Simulation summary

amorphous Ga2O3, Ga atom (bonded to 6 O; to 5 O without the defect; 3.71 Å from the defect) at an O vacancy holding one H (charge +1; as H on metal; the missing O was bonded to 3 Ga; nearest metals Ga at 1.9 Å, Ga at 2.2 Å, Ga at 2.3 Å, Ga at 3.3 Å and Ga at 3.7 Å) | r2SCAN (remark: such values missed their lab check; a learned potential made the glass) | quadrupole coupling C_Q of ⁷¹Ga: 13.2 MHz | field-gradient asymmetry η: 0.44
a-InGaZnO₄ at a low density of 5.53 g/cm³, Ga atom (bonded to 4 O; 3.69 Å from the defect) at an O vacancy (charge +2; the missing O was bonded to 2 Ga and 1 Zn; nearest metals Ga at 1.8 Å, Zn at 2.0 Å, Ga at 2.1 Å, Ga at 3.3 Å and Ga at 3.7 Å) | LAK on r2SCAN geometries (remark: such values missed their lab check; a learned potential made the glass) | quadrupole coupling C_Q of ⁷¹Ga: 26.1 MHz
amorphous In-Ga-O with In:Ga = 1:1, Ga atom (bonded to 4 O; 3.57 Å from the defect) at an O vacancy (charge 0; the missing O was bonded to 2 In and 1 Ga; nearest metals In at 1.6 Å, In at 1.8 Å, Ga at 2.2 Å, Ga at 3.6 Å and Ga at 3.7 Å) | LAK on r2SCAN geometries (remark: such values missed their lab check; a learned potential made the glass) | quadrupole coupling C_Q of ⁷¹Ga: 8.0 MHz
In-Ga-Zn oxide (amorphous, 2:3:1 metal atomic ratio), Ga atom (with a share of the trapped electrons; neighbours O at 1.93, 1.95 and 1.99 Å; nearest metal Zn at 2.51 Å; 1.77 Å from the defect) at an O vacancy holding one H (charge -1; as H on metal; the missing O was bonded to 1 In, 2 Ga and 1 Zn; nearest metals Zn at 1.5 Å, Ga at 1.8 Å, Ga at 2.1 Å, Zn at 2.6 Å and In at 3.6 Å) | r2SCAN (remark: such values missed their lab check; a learned potential made the glass; metals trap two of the electrons, and in HSE06 such forms are almost never as stable as charge +1) | quadrupole coupling C_Q of ⁷¹Ga: -26.6 MHz | field-gradient asymmetry η: 0.11
amorphous In-Ga-Zn oxide (In:Ga:Zn = 1:4:1), Ga atom (bonded to 4 O at 1.84 to 1.88 Å), defect-free, quenched sample 1 | LAK on r2SCAN geometries (remark: such values missed their lab check; a learned potential made the glass) | quadrupole coupling C_Q of ⁷¹Ga: 8.4 MHz
amorphous Ga-Zn-O with Ga:Zn = 5:1, Ga atom (bonded to 4 O; 3.07 Å from the defect) at interstitial H (charge -1; as H on metal; nearest metals Ga at 1.7 Å, Ga at 2.0 Å, Ga at 2.5 Å, Zn at 2.9 Å and Ga at 3.1 Å) | LAK on r2SCAN geometries (remark: such values missed their lab check; a learned potential made the glass; usually not the lowest form at this charge) | quadrupole coupling C_Q of ⁷¹Ga: 26.8 MHz
In-Ga-Zn oxide (amorphous, 3:1:2 metal atomic ratio), Ga atom (bonded to 4 O at 1.81 to 1.89 Å), pristine structure from quench run 6 | HSE06 on r2SCAN geometries (remark: such values missed their lab check; a learned potential made the glass) | quadrupole coupling C_Q of ⁷¹Ga: -17.0 MHz
In-Ga-Zn oxide (amorphous, 2:2:1 metal atomic ratio), Ga atom (bonded to 5 O at 1.88 to 2.31 Å), pristine structure from quench run 6 | r2SCAN with semicore states (remark: such values missed their lab check; a learned potential made the glass) | quadrupole coupling C_Q of ⁷¹Ga: -11.2 MHz
In-Ga-Zn oxide (amorphous, 10:1:1 metal atomic ratio), Ga atom (bonded to 4 O; 3.03 Å from the defect) at interstitial H (charge -1; as H on metal; nearest metals In at 1.9 Å, In at 2.0 Å, Ga at 2.8 Å, Ga at 3.0 Å and In at 3.1 Å) | HSE06 on r2SCAN geometries (remark: such values missed their lab check; a learned potential made the glass; usually not the lowest form at this charge) | quadrupole coupling C_Q of ⁷¹Ga: 9.0 MHz
In-Ga-Zn oxide (amorphous, 1:3:2 metal atomic ratio), Ga atom (with a share of the trapped electrons; neighbours O at 1.87, 1.91 and 1.97 Å; nearest metal Ga at 2.54 Å; 3.46 Å from the defect) at interstitial H (charge -1; as a hydroxyl; nearest metals Ga at 2.4 Å, In at 2.7 Å, In at 2.8 Å, Ga at 3.1 Å and Zn at 3.4 Å) | HSE06 on r2SCAN geometries (remark: such values missed their lab check; a learned potential made the glass; metals trap two of the electrons, and in HSE06 such forms are almost never as stable as charge +1; the sign means little, as η is near 1) | quadrupole coupling C_Q of ⁷¹Ga: 18.8 MHz | field-gradient asymmetry η: 0.95
amorphous Ga-Zn-O with Ga:Zn = 1:1, Ga atom (bonded to 4 O; 3.75 Å from the defect) at an O vacancy holding one H (charge -1; as H on metal; the missing O was bonded to 1 Ga and 3 Zn; nearest metals Ga at 1.5 Å, Zn at 1.7 Å, Zn at 1.8 Å, Zn at 2.0 Å and Ga at 3.3 Å) | r2SCAN (remark: such values missed their lab check; a learned potential made the glass; metals trap two of the electrons, and in HSE06 such forms are almost never as stable as charge +1; the sign means little, as η is near 1) | quadrupole coupling C_Q of ⁷¹Ga: 20.8 MHz | field-gradient asymmetry η: 1
amorphous In-Ga-Zn oxide (In:Ga:Zn = 2:1:1), Ga atom (bonded to 4 O; to 5 O without the defect; 3.41 Å from the defect) at interstitial H (charge +1; as a hydroxyl; nearest metals In at 2.7 Å, In at 2.7 Å, In at 2.8 Å, In at 3.2 Å and Ga at 3.4 Å) | LAK on r2SCAN geometries (remark: such values missed their lab check; a learned potential made the glass) | quadrupole coupling C_Q of ⁷¹Ga: 11.8 MHz
amorphous In-Ga-Zn oxide (In:Ga:Zn = 3:1:1), Ga atom (bonded to 4 O; 2.46 Å from the defect) at interstitial H (charge -1; as a hydroxyl; nearest metals Ga at 2.5 Å, In at 2.7 Å, In at 3.0 Å, In at 3.0 Å and In at 3.3 Å) | HSE06 on r2SCAN geometries (remark: such values missed their lab check; a learned potential made the glass; it may ionize in a larger cell; metals trap two of the electrons, and in HSE06 such forms are almost never as stable as charge +1; includes a lasting rearrangement of the glass) | quadrupole coupling C_Q of ⁷¹Ga: 10.3 MHz
amorphous In-Ga-Zn oxide (In:Ga:Zn = 2:1:3), Ga atom (bonded to 4 O at 1.82 to 1.88 Å), defect-free, quenched sample 1 | r2SCAN with semicore states (remark: such values missed their lab check; a learned potential made the glass) | quadrupole coupling C_Q of ⁷¹Ga: 16.4 MHz
In-Ga-Zn oxide (amorphous, 1:2:1 metal atomic ratio), Ga atom (bonded to 5 O at 1.88 to 2.04 Å), pristine structure from quench run 2 | LAK on r2SCAN geometries (remark: such values missed their lab check; a learned potential made the glass) | quadrupole coupling C_Q of ⁷¹Ga: 7.7 MHz
amorphous In-Ga-O with In:Ga = 1:5, Ga atom (bonded to 5 O and 1 H; to 5 O without the defect; 2.03 Å from the defect) at interstitial H (charge -1; as H on metal; nearest metals Ga at 1.6 Å, Ga at 2.0 Å, Ga at 2.4 Å, In at 3.1 Å and Ga at 3.2 Å) | HSE06 on r2SCAN geometries (remark: such values missed their lab check; a learned potential made the glass; usually not the lowest form at this charge; the sign means little, as η is near 1) | quadrupole coupling C_Q of ⁷¹Ga: 13.0 MHz
In-Ga-Zn oxide (amorphous, 1:1:2 metal atomic ratio), Ga atom (bonded to 4 O at 1.83 to 1.86 Å), pristine structure from quench run 6 | HSE06 on r2SCAN geometries (remark: such values missed their lab check; a learned potential made the glass) | quadrupole coupling C_Q of ⁷¹Ga: -14.6 MHz